formula	space group	theory	magnetic moment [μB/atom]
orthorhombic V2WCr2	No. 63	r²SCAN	0.1
orthorhombic FeCo2Ge2	No. 51	r²SCAN	0.7
orthorhombic Sc5In2Ga2	No. 64	r²SCAN	0.1
tetragonal Rb4KCu3F12	No. 139	r²SCAN	0.0